First-principles data

crystal & symmetry & system & theory & remark & conduction-band effective mass [m₀] \\
\hline
ordered Sn0.5Ge0.5Se0.25Te0.75 & Cm & uniaxial [001] strain of -2% & DFT-PBE & doubtful: the gap is so narrow that the bands may be inverted & 0.26 \\
SnPt2S2Te3Se & - & sheet, +2.4% uniaxial strain along a shortest lattice vector & r2SCAN+rVV10 & doubtful & 1.12 \\
TiSnSi2O8 & Immm & on the lattice of SnGeSi2O8 & DFT-PBE & doubtful & 1.66 \\
Ti2SnPbO6 & P4/mmm & keeping the PbSnZr2O6 lattice & revTPSS & doubtful & 0.70 \\
TeMoO6 & P4mm & - & DFT-PBE & doubtful: the gap is so narrow that the bands may be inverted & 0.36 \\
Ba2Cd2BiAsF2 & P4mm & -1% biaxial strain in the (001) plane & DFT-PBE & - & 0.21 \\
MgGeSn2O6 & R3 & - & mBJ & - & 0.87 \\
CdSeO4 & Cmcm & +2.25% axial strain along [100] at fixed cross-section & DFT-PBE & - & 0.36 \\
Ga6PAs5 & P3m1 & - & revPBE+D3 & - & 0.05 \\
Ge2PBr & - & two-dimensional (2D) nanosheet & DFT-PBE & - & 0.18 \\
Zn2SSe & R3m & at 2 GPa & DFT-PBE & - & 0.14 \\
ordered W0.5Mo0.5S2 & Pm & biaxially strained by +0.75% in the (001) plane & rev-vdW-DF2 & doubtful & 0.63 \\